Simulation summary

Within r2SCAN+D3(BJ), TiZr2N3 (Immm) is found to have an electronic DOS in a window of about ±0.2 eV centered on the Fermi energy of 0.391 states/eV per atom.
GaAg2Y3 (P4/mmm) was studied in LDA, where its formation enthalpy equals -0.46 eV atom⁻¹.